Task: estimate the DFT (r2SCAN) result for the (001) surface of Ba4Pd11Cd2H2 (C2/m).
Answer: work function 1.58 eV

Task: estimate the DFT code (PBE) result for the (111) surface of platinum at 100 Pa and 25 °C.
Answer: minimum site-exchange energy with the second layer 0.00 eV, energy barrier for the OH + H reaction 0.24 eV and log10 of the surface cleaning time in seconds 4.56

Q: What does DFT (r2SCAN) give for the (110) facet of CsCl-type LiPd?
A: The specific surface energy is 1.10 J m⁻².

Q: What does DFT-PBE give for the (112̄0) facet of BaCu₂ (P6/mmm, #191)?
A: The work function is 2.76 eV.

Task: estimate the RPBE result for the (112̄0) facet of S₈Ti₆Tl (P3̄, #147).
Answer: H adsorption energy (RPBE) -0.50 eV

Task: estimate the DFT (r2SCAN) result for YZrNi2 (P21/m).
Answer: atomic volume 18.2 Å3/atom

Task: estimate the DFT (r2SCAN) result for AcRuSi (P4/nmm).
Answer: atomic volume 24.2 Å3/atom

Task: estimate the DFT code (PBE) result for Cu/Rh(111) at 190 °C and 10000 Pa (remark: counted from water less hydrogen).
Answer: O adsorbate energy 0.65 eV

Q: What does r²SCAN+rVV10 give for BrClSr (Pnma, #62)?
A: The calculated minimum direct band gap is 5.16 eV.

Q: What does DFT (r2SCAN) give for Al₂BaMg₂N₄ (Cm, #8)?
A: The mass per unit volume is 4.25 g/cc, the ΔE vs. competing phases is 6 meV per atom and the E_coh per atom is 4.74 eV/atom.

Q: What does DFT (r2SCAN) give for ordered Mg₀.₅Zn₀.₅Cl₂ (I4̄, #82)?
A: The atomic volume is 27.3 Å3/atom.

Task: estimate the DFT (r2SCAN) result for USn2Sb (P4/mmm).
Answer: maximum local magnetic moment 2.49 μB, Js 0.00 T, spin polarization ratio at the Fermi energy (absolute value) 0.0 % and energy gain of the FM state over the most stable alternative spin configuration -99 meV per magnetic atom

Q: What does r²SCAN+D4 give for Br₂Mo₃S₆ (Amm2, #38)?
A: The atomic volume is 23.5 Å3/atom.

Q: What does DFT (r2SCAN) give for CuGeRh₂ (Fm3̄m, #225)?
A: The E_form is -0.39 eV/atom.

Task: estimate the VASP (PBEsol, Makov-Payne) result for C in Al40Ga4In4N48.
Answer: (+/−) level depth 0.610 eV and correlation energy (U) 0.665 eV

Task: estimate the DFT (r2SCAN) result for O₁₂Pb₄PtTi₃ (I4mm, #107).
Answer: mass per unit volume 8.87 g/cc, ΔE vs. competing phases 33 meV per atom and E_coh per atom 5.36 eV/atom

Task: estimate the r²SCAN+rVV10 result for RbSnBr3 (Cmc21).
Answer: calculated band gap 2.20 eV

Q: What does DFT-PBE give for Ba2EuAu2 (P-3m1)?
A: The atomic volume is 41.6 Å3/atom.

Q: What does r²SCAN+rVV10 give for Br₂Se₂Ta (P1̄, #2)?
A: The atomic volume is 26.0 Å3/atom.

Task: estimate the DD-r²SCANH with spin-orbit coupling result for AcFO (F4̄3m, #216).
Answer: offset of the lowest direct gap above the band gap computed with DD-r²SCANH 0.78 eV

Task: estimate the DFT (r2SCAN) result for B₄EuLaRu₆ (Pmmm, #47) (remark: the magnetic order is undecided).
Answer: maximum local magnetic moment 6.60 μB, Js 0.39 T, spin polarization ratio at the Fermi energy (absolute value) 24 % and energy gain of the FM state over the most stable alternative spin configuration 3 meV per magnetic atom

Task: estimate the r²SCAN+rVV10 result for ordered Cd₀.₇₅Zn₀.₂₅Te (P4̄3m, #215).
Answer: E_form -0.39 eV/atom

Q: What does learned potential, on a structure that it relaxed and DFT didn't give for the (001) surface of Ni4Sb3Te3 (Pm)?
A: The adsorption energy of atomic carbon with the structure optimized and evaluated by a machine-learning potential is 4.23 eV, the ΔE_ads of CH₃ (ML potential for both geometry optimisation and energy) is 0.56 eV and the adsorption energy difference E_ads(C) − E_ads(CH₃) from MLIP relaxations is 3.67 eV.

Task: estimate the DFT code (PBEsol) result for Si: the Si(001) surface with 1 B and 1 C added, structure ea79cd.
Answer: E − E_start -1.89 eV

Q: What does DFT (r2SCAN) give for a neutral missing silicon atom in Al₂Be₃O₁₈Si₆ beryl?
A: The total magnetic moment change ΔM upon vacancy formation is 0.00 μB.

Q: What does r²SCAN+rVV10 give for CsCaAs (Pnma)?
A: The mass per unit volume is 4.13 g/cc, the ΔE vs. competing phases is 82 meV per atom and the E_coh per atom is 3.02 eV/atom.

Q: What does DFT (r2SCAN) give for AlCoIr₆ (Fm3̄m, #225)?
A: The Js is 0.00 T and the spin polarization ratio at the Fermi energy (absolute value) is 0.0 %.

Task: estimate the DFT (r2SCAN) result for the (0001) facet of LiN₂Re (P6₃/mmc, #194).
Answer: ionization potential 1.99 eV

Task: estimate the DFT-PBE result for the Si(O)–Si dimer bearing H₃C on the left and SH on the right (+1% applied strain).
Answer: strain and steric energy penalty 0.92 eV per dimer and ionization energy 4.51 eV

Task: estimate the r²SCAN+rVV10 result for S₃SnZr (Pnma, #62).
Answer: magnetic moment 0.00 μ_B/atom

Task: estimate the DFT code (r²SCAN) result for the InP/GaInAs₂ heterostructure with a cation-first interface and +0% strain in GaInAs₂ (remark: positive if it keeps its carrier in the second material).
Answer: ΔEv 0.350 eV and CBM offset 0.490 eV

Q: What does band alignment in G0W0 (on r²SCAN's bands) give for the (101̄1) facet of As₂CdO₆ (P3̄1m, #162)?
A: The G₀W₀ ionisation potential (IP) is 9.88 eV and the depth of the G0W0 conduction band minimum below the vacuum level at the most stable surface is 4.96 eV.